cubic BaZrO3 (Pm-3m), neutral Ba vacancy, 40-atom cell
functional: PBE
average outward displacement of the defect's nearest neighbors: 0.110 angstrom
max. displacement of host atoms: 0.110 angstrom

CoSi₂TiZr (I-4m2), neutral Co-on-Si antisite defect (Co_Si), supercell of 25 atoms
functional: PBEsol
average outward displacement of the defect's nearest neighbors: -0.065 angstrom
max. displacement of host atoms: 0.309 angstrom

Ge3Si3N8 (Cc), neutral Si-on-Ge antisite (site 1 of 3), 28-atom cell
functional: PBE
average outward displacement of the defect's nearest neighbors: -0.085 angstrom
max. displacement of host atoms: 0.105 angstrom

trimagnesium diphosphide (P-3m1), neutral Mg vacancy (V_Mg) (4-fold site), supercell of 30 atoms
functional: r2SCAN
average outward displacement of the defect's nearest neighbors: 0.096 angstrom
max. displacement of host atoms: 0.310 angstrom

TiRu2IrO8 (Cmm2), neutral O vacancy (site 3 of 4), 24-atom cell
functional: LDA
average outward displacement of the defect's nearest neighbors: -0.139 angstrom
max. displacement of host atoms: 0.198 angstrom

CHfNZr (R3m), neutral C vacancy (V_C), supercell of 28 atoms
functional: PBE
average outward displacement of the defect's nearest neighbors: 0.093 angstrom
max. displacement of host atoms: 0.101 angstrom

Mo₃S₂Se₆W (Cm), neutral Se vacancy (V_Se) (site 5 of 6), supercell of 24 atoms
functional: r2SCAN+D3(BJ)
average outward displacement of the defect's nearest neighbors: -0.044 angstrom
max. displacement of host atoms: 0.054 angstrom

trivanadium tetrasulfide (P6₃/m), neutral S vacancy (Vac_S) (6-fold site), supercell of 28 atoms
functional: r2SCAN
average outward displacement of the defect's nearest neighbors: 0.043 angstrom
max. displacement of host atoms: 0.080 angstrom

HfZrN2 (P-6m2), neutral Zr vacancy, 36-atom cell
functional: PBE
average outward displacement of the defect's nearest neighbors: 0.097 angstrom
max. displacement of host atoms: 0.099 angstrom

N₃Nb₂V (P-6m2), neutral N vacancy (Vac_N) (next to 3 Nb and 3 V), supercell of 24 atoms
functional: PBE
average outward displacement of the defect's nearest neighbors: 0.029 angstrom
max. displacement of host atoms: 0.075 angstrom

AgAl₂Co (P4/mmm), neutral Co-on-Ag antisite defect (Co_Ag), supercell of 32 atoms
functional: PBEsol
average outward displacement of the defect's nearest neighbors: -0.064 angstrom
max. displacement of host atoms: 0.081 angstrom

C₂SiSn (P-4m2), neutral Sn-on-Si antisite defect (Sn_Si), supercell of 32 atoms
functional: PBE
average outward displacement of the defect's nearest neighbors: 0.228 angstrom
max. displacement of host atoms: 0.228 angstrom

Hf2ZrSe6 (P-3m1), neutral Se vacancy (site 1 of 3), 36-atom cell
functional: PBE+D3(BJ)
average outward displacement of the defect's nearest neighbors: 0.054 angstrom
max. displacement of host atoms: 0.054 angstrom

SSeZn₂ (P3m1), neutral S vacancy (V_S) (site 1 of 2), supercell of 32 atoms
functional: PBE
average outward displacement of the defect's nearest neighbors: -0.074 angstrom
max. displacement of host atoms: 0.771 angstrom

As₂Ga₂In₃P₃ (Cm), neutral Ga vacancy (V_Ga) (next to 3 As and 1 P), supercell of 30 atoms
functional: r2SCAN
average outward displacement of the defect's nearest neighbors: -0.103 angstrom
max. displacement of host atoms: 0.148 angstrom

spinel MgO₄Rh₂, neutral Mg vacancy (V_Mg), supercell of 28 atoms
functional: r2SCAN
average outward displacement of the defect's nearest neighbors: 0.168 angstrom
max. displacement of host atoms: 0.169 angstrom